SnSe2 (Fd-3m), lattice fixed to that of SnS2 by PBEsol (remark: doubtful) -> D(E) averaged from about 0.4 eV below to about 0.4 eV above EF 0.222 states/eV per atom
W3Nb (Pm-3m) by PET-OMAD-S (machine-learned potential) (remark: without LO-TO splitting) -> ω_max(Γ) 238 1/cm
Ti2AuCuSi4 (P-4m2) by PET-MAD-S 1.6 (machine-learned potential) -> isotropic shear modulus μ (Hill approximation) 69.95 GPa, Young's modulus (Voigt–Reuss–Hill average) 175.2 GPa, single-crystal elastic constant C11 202.5 GPa, single-crystal elastic constant C12 116.0 GPa, single-crystal elastic constant C13 72.24 GPa, single-crystal elastic constant C33 157.0 GPa
LiAsBr4 (R-3m) by PBE+D3(BJ) (remark: without LO-TO splitting) -> ω_max(Γ) 244 1/cm
Ni2Ag3Cu2Ga (Pmmm) by vdW-DF-cx -> electronic DOS g(EF) 0.309 states/eV per atom
LiNbSe3 (R3c) by SevenNet-0+D3(BJ) (machine-learned potential) -> V/N 21.1 A^3/atom
SrAl2TiO6 (R32), external pressure of 12 GPa by PBEsol -> lattice parameter along the a axis 5.104 Å, lattice constant c 12.55 Å, ρ 5.023 g/cm^3, mean nearest-neighbor separation 1.888 Å, mean distance d_avg of the 3 nearest atoms from the Ti site 1.896 Å
Al2Cu (P4/mmm), external pressure of 9 GPa by PBEsol -> D(E) averaged from about 0.2 eV below to about 0.2 eV above EF 0.265 states/eV per atom, enthalpy with the I4/mmm phase taken as zero 154.2 meV/atom
Hf2Zr2C3N (R-3m), -2.4% biaxial strain in the (0001) plane by PET-OMat-S (machine-learned potential) -> V/N 12.2 A^3/atom
Pb2SiGe3 (P3m1) by PBE -> D(E) averaged from about 0.2 eV below to about 0.2 eV above EF 0.156 states/eV per atom
rutile GeO2 (P42/mnm), +0.5% biaxial strain in the (001) plane by LDA (VWN) -> computed minimum vertical band gap 1.069 eV [experiment: unstrained GeO2 (rutile, P42/mnm): band gap = 4.68 eV]
InBN2 (P3m1) by MACE-MPA-0 (machine-learned potential) (remark: without LO-TO splitting) -> ω_max(Γ) 1050 1/cm
LiAlH4 (I41/a), ε = +2% along [001], all other strain components zero by PBE -> hole effective mass mh* harmonically averaged over directions 4.832 mₑ
ScAlO3 (R-3c), external pressure of 15 GPa by PBEsol (remark: doubtful) -> electron effective mass 2.02 mₑ
Nd3CoAlS7 (P63) by PBE (remark: 4f levels left out) -> computed Eg sampled on the k-grid (possibly larger than the full-zone gap, set to 0 when less than 0.1 eV) 0.00 eV
Cs2RbAsBr6 (Fm-3m) by r2SCAN -> hole effective mass mh* harmonically averaged over directions 1.149 mₑ